| Compound | Case | Method | Remark | Result |
|---|---|---|---|---|
| methyl-terminated amorphous SiO2 with residual OH (2.8 Si-CH3 and 1.4 OH per nm²), a model of SiOCH | tricarbonyl(2,3-dimethylbutadiene)ruthenium adsorbed on a full inhibitor layer of bis(dimethylamino)dimethylsilane (bound by SiMe2(NMe2)2 + H* → SiC4H12N* + C2H7N; 0.7 per nm²), cell footprint 1.45 nm² | transition-state theory on optB88-vdW//r²SCAN+rVV10 | not checked against measurements; one patch of a glass that a learned potential made; the slab may have a lower form; with estimated vibrations | log10 of the rate constant of molecular desorption in s⁻¹ (150 °C) 9.9; log10 of the rate constant of molecular desorption in s⁻¹ (250 °C) 11.5; log10 of the rate constant of molecular desorption in s⁻¹ (350 °C) 12.6 |
| bare Mo(110) slab | MoO2Cl2 adsorbed on a full inhibitor layer of pivalic acid (bound by tBuCOOH → C5H9O* + O* + ½ H2; 2.6 per nm²), cell footprint 1.54 nm² | transition-state theory on optB88-vdW//r²SCAN+rVV10 | not checked against measurements; it binds more strongly between the inhibitors; with estimated vibrations | log10 of the rate constant of molecular desorption in s⁻¹ (250 °C) 12.7 |
| bare Ru(0001) slab | tricarbonyl(1,3-cyclohexadiene)ruthenium adsorbed on a full inhibitor layer of butylphosphonic acid (bound by BuPO3H2 → PC4H10O3* + ½ H2; 5.7 per nm²), cell footprint 1.57 nm² | transition-state theory on r²SCAN+rVV10 | not checked against measurements; the reference layer relaxed to a lower form; with estimated vibrations | log10 of the rate constant of molecular desorption in s⁻¹ (150 °C) 12.3 |
| bare Cu(111) | bis(ethylcyclopentadienyl)ruthenium adsorbed on a full inhibitor layer of 1,3-dimethylimidazol-2-ylidene (bound by IMe → C5H7N2* + ½ H2; 3.4 per nm²), 1.48 nm² cell | transition-state theory on rev-vdW-DF2//r²SCAN+rVV10 | not checked against measurements; with estimated vibrations | log10 of the rate constant of molecular desorption in s⁻¹ (150 °C) 12.3 |
| Si(100)-(2×1), with one H on each dimer atom | dichlorobis(cyclopentadienyl)hafnium adsorbed, 1.18 nm² cell | transition-state theory on optB88-vdW//r²SCAN+rVV10 | not checked against measurements | log10 of the rate constant of molecular desorption in s⁻¹ (150 °C) 10.0; log10 of the rate constant of molecular desorption in s⁻¹ (250 °C) 11.5; log10 of the rate constant of molecular desorption in s⁻¹ (350 °C) 12.4; log10 of the rate constant of molecular desorption in s⁻¹ (450 °C) 13.1 |
| amorphous Al2O3 with 7.2 OH per nm² | tetrakis(dimethylamido)hafnium adsorbed on a full inhibitor layer of butylphosphonic acid (bound by BuPO3H2 + OH* → PC4H10O3* + H2O; 5.4 per nm²), 1.11 nm² cell | transition-state theory on HSE06-D3(BJ)//r²SCAN+rVV10 | not checked against measurements; one patch of a glass that a learned potential made; the reference layer relaxed to a lower form; the slab has a lower form; with estimated vibrations | log10 of the rate constant of molecular desorption in s⁻¹ (150 °C) 12.5 |
| pristine TiN(100) | bis(tert-butylimido)bis(dimethylamido)molybdenum adsorbed on a full inhibitor layer of acetylacetone (enol) (bound by Hacac → C5H7O2* + ½ H2; 3.4 per nm²), cell footprint 1.78 nm² | transition-state theory on rev-vdW-DF2//r²SCAN+rVV10 | not checked against measurements; its electronic state is in doubt; with estimated vibrations | log10 of the rate constant of molecular desorption in s⁻¹ (150 °C) 12.9 |
| a-Si3N4 with an areal density of 4.3 per nm² for NH2 and 4.3 per nm² for NH | HfCl4 adsorbed on a full inhibitor layer of trichloro(propyl)silane (bound by Si(nPr)Cl3 + H* → SiC3H7Cl2* + HCl; 2.6 per nm²), less one molecule per cell,, cell footprint 1.16 nm² | transition-state theory on ωB97M-V//r²SCAN+rVV10 | not checked against measurements; one patch of a glass that a learned potential made; the slab has a lower form; with estimated vibrations | log10 of the rate constant of molecular desorption in s⁻¹ (150 °C) 11.4; log10 of the rate constant of molecular desorption in s⁻¹ (250 °C) 12.8 |